Simulation summary

Within HSE06, the carbon–lanthanum complex (C(O)–La(Al)) in α-Al2O3 in R-3c (minimum-energy configuration at every charge state) (remark: its two charges lie on unlike sites or axes; not checked against measurements) is found to have an E(0/-1) - E_VBM of 4.48 eV, a pressure dependence of the (0/-1) level above EV, d(ET − EV)/dP of 15 meV/GPa and a shift per unit pressure of the (0/-1) trap depth measured from the conduction band edge, EC − ET of 36 meV/GPa.
Within r²SCAN, the scandium–tantalum complex (Sc(Hf)–Ta(Hf)) in ferroelectric orthorhombic HfO2 (minimum-energy configuration at every charge state) (remark: its two charges lie on unlike sites or axes; not checked against measurements) is found to have an E(0/-1) - E_VBM of 4.11 eV, a pressure dependence of the (0/-1) level above EV, d(ET − EV)/dP of 16 meV/GPa and a shift per unit pressure of the (0/-1) trap depth measured from the conduction band edge, EC − ET of -5 meV/GPa.
Within r2SCAN+rVV10 with spin–orbit coupling, substitutional Ni on the P site in freestanding single-layer black phosphorus (remark: depends on the cell's size; such values missed their lab check) is found to have an E(+1/0) - E_VBM of -0.29 eV, an E_CBM - E(+1/0) of 1.32 eV and a (+1/0) charge transition level relative to the vacuum level of -5.49 eV.
Al on Si's site next to interstitial F in 4H-SiC in P63mc (in its lowest form at each charge) was studied in r²SCAN (remark: the pair may not be bound; its two charges lie on unlike sites or axes; not checked against measurements), where its E(0/-2) - E_VBM equals 1.19 eV, its pressure dependence of the (0/-2) level above EV, d(ET − EV)/dP equals 0 meV/GPa and its shift per unit pressure of the (0/-2) trap depth measured from the conduction band edge, EC − ET equals 3 meV/GPa.
The zinc–carbon complex (Zn(Si)–C(i)) in diamond cubic Si in Fd-3m (net magnetization 1 μB (q = -1), 0 μB (q = -2), metastable geometry for q = -1) was studied in DD-r2SCAN (remark: the same atoms are lower as another defect), where its E(-1/-2) - E_VBM equals 1.00 eV and its E_CBM - E(-1/-2) equals 0.15 eV.
The boron–beryllium complex (B(Al)–Be(Al)) in wurtzite AlN (minimum-energy configuration at every charge state) was studied in DD-r2SCAN (remark: not checked against measurements), where its E(0/-1) - E_VBM equals 2.03 eV, its pressure dependence of the (0/-1) level above EV, d(ET − EV)/dP equals -15 meV/GPa and its shift per unit pressure of the (0/-1) trap depth measured from the conduction band edge, EC − ET equals 59 meV/GPa.
Indium-site tungsten (W(In)) in InAlP2 in P-4m2 was studied in r2SCAN with HSE06 band edges (remark: spin-orbit coupling matters here, and is left out; less sure for a partly filled d or f shell; a charge may not be stable), where its E(+2/+1) - E_VBM equals 0.20 eV and its E_CBM - E(+2/+1) equals 2.06 eV.
Within HSE06, sulfur-site arsenic (As(S)) in Zn4SeS3 in P-43m (atomically ordered alloy) (remark: a charge may not be stable; the host's gap may be too narrow; not checked against measurements) is found to have an E(+2/+1) - E_VBM of 0.06 eV and an E_CBM - E(+2/+1) of 2.97 eV.